Formula & Symmetry & Case & Theory & Remark & Result \\
\hline
Ga2AlP2As & P1 & neutral P vacancy (site 4 of 4), 24-atom cell & HSE06 & - & computed max. energy gap near E_F 0.322 eV; computed energy gap between occupied and unoccupied states 0.000 eV \\
HfZrS2Se2 & Pm, monoclinic & 2D slab, 2L & optB88-vdW & doubtful & ionization potential (IP) 6.2 eV \\
GeTe2 & C2/c, monoclinic & (001) surface plane, t_film = 11.5 Å & PBEsol & - & conduction band minimum below the vacuum level 4.9 eV \\
NaLiB2C2 & Pmm2 & - & WC & doubtful: it includes the strain energy of another functional's geometry & ΔH_mix relative to NaBC (P-6m2) and LiBC (P-6m2) 29.61 meV/atom \\
PtSn2Nb2S10 & Cm, monoclinic & - & PET-MAD-S 1.6+D3(BJ) (machine-learned potential) & without LO-TO splitting & maximum zone-center phonon frequency (no LO-TO splitting) 379 cm^-1 \\
Sc3PdGa2 & P4/mmm, tetragonal & - & MS0 & - & density of states N(E) averaged over approximately E_F ± 0.2 eV 0.396 states/eV per atom \\
Nb4VC5 & - & (110)-oriented film, approx. thickness: 9 Å, orientation: {321} (parent cubic basis), substitution: Cr for outermost Nb & PBEsol & - & magnetic moment 0.1 Bohr magnetons per atom \\
BaCaZnBi2 & Cmc21, orthorhombic & (100) surface plane, t_film = 9.5 Å & vdW-DF3-opt1 & doubtful: it includes the strain energy of another functional's geometry & E_surf 0.7 J/m² \\